- (101) surface of α-cristobalite SiO2 with 4.9 Q³ silanols/nm², band of the bend of OH bonded to Si (mixed with the Si-O stretch of OH bonded to Si; the lower in wavenumber of 2 such; one mode per cell) at the reacting site after the step O-H* + SiMe3(OMe) → O-SiMe2(OMe)* + CH4, 1.6 nm² cell: r2SCAN+rVV10 (remark: such values missed their lab check in r2SCAN+rVV10; the product may have lower forms) harmonic frequency 887 cm⁻¹
- amorphous InGaZnO4 with 6.9 OH per nm², gain peak (mostly the O-H stretch of OH bonded to Al) in the infrared difference spectrum (after less before, reacting groups only, field normal to the surface, 20 cm-1 line width) of the step O-AlMe(OiPr)* + H2O → O-Al(OH)(OiPr)* + CH4 (earlier: AlMe2(OiPr) monomer binds at O-H and loses Me as CH4), 1.2 nm² cell: r2SCAN+rVV10 (remark: such values missed their lab check in r2SCAN+rVV10; one small patch, and a learned potential made the glass; the product may have lower forms) harmonic frequency 3910 cm⁻¹
- otherwise H-covered Si(110), band of the bend of SiH bonded to Ge and two Si (2 modes per cell) beside the reacting site before the step SiH2Cl2(g) → SiH2Cl* + Cl* (at two bonded surface atoms (bare Ge and bare Ge)), 1.3 nm² cell: rev-vdW-DF2 harmonic freq. (intensity-weighted avg.) 590 cm⁻¹
- β-Si3N4(0001) with 6.0 NH2 and 6.0 NH per nm², band of the rock of CH2 bonded to two C (the higher in wavenumber of 2 such; one mode per cell) at the reacting site after the step Ru(chd)(CO)3 → Ru(chd)(CO)2* + CO (chd = 1,3-cyclohexadiene), 1.5 nm² cell: r2SCAN+rVV10 (remark: such values missed their lab check in r2SCAN+rVV10; the product may have lower forms) harmonic frequency 1044 cm⁻¹